First-principles data

P63/mmc Zn(0001) on P63mc AlN(10-10) by r²SCAN+rVV10 (remark: this method failed a lab check: work of separation) -> work of separation 1.33 J/m²
BaS(100) [Fm-3m] grown on GeSe(100) [Pnma] by r²SCAN+rVV10 -> work of separation 0.554 J/m², shortest distance across 2.58 Å, interface dipole -1.03 eV
ZnSiAs2(110) [I-42d] grown on GaAs(110) [F-43m] by r²SCAN+rVV10 -> work of separation 1.71 J/m², shortest distance across 2.39 Å, interface dipole 0.104 eV
Fm-3m LaBi(100) on Fm-3m KBr(100) by r²SCAN+rVV10 (remark: this method failed a lab check: work of separation) -> work of separation 0.595 J/m²
Sr2Sn(100) [Pnma] grown on SrCaSn(100) [Pnma], coincidence cell 2 by r²SCAN+rVV10 -> work of separation 1.38 J/m², shortest distance across 3.32 Å, interface dipole -0.267 eV
Ti3Al(0001) [P63/mmc] grown on SiGe(110) [F-43m] by r²SCAN+rVV10 (remark: this method failed a lab check: work of separation) -> work of separation 3.23 J/m²
TiN(100) [Fm-3m] grown on TiAl3(001) [I4/mmm] by r²SCAN+rVV10 -> work of separation 2.13 J/m², shortest distance across 2.05 Å, contact potential -1.53 eV
CdF2(110) [Fm-3m] grown on Bi2S3(100) [Pnma] by r²SCAN+rVV10 -> work of separation 0.600 J/m², shortest distance across 2.47 Å, interface dipole -0.571 eV
BiVO4(010) [C2/c] grown on Ga2O3(01-12) [R-3c] by r²SCAN+rVV10 -> work of separation 1.77 J/m², shortest distance across 1.97 Å, interface dipole 0.545 eV
TiAl(001) [P4/mmm] grown on PtSb(10-10) [P63/mmc] by r²SCAN+rVV10 -> work of separation 3.31 J/m², shortest distance across 2.63 Å, contact potential 0.0387 eV
P42/mnm RuO2(101) on P42/mnm ZnSb2O6(101), fit 2 by r²SCAN+rVV10 (remark: this method failed a lab check: work of separation) -> work of separation 1.42 J/m²
Sr2Ta2O7(010) [Cmcm] grown on SrTiO3(110) [Pm-3m] by r²SCAN+rVV10 -> work of separation 1.08 J/m², shortest distance across 2.39 Å, interface dipole -0.313 eV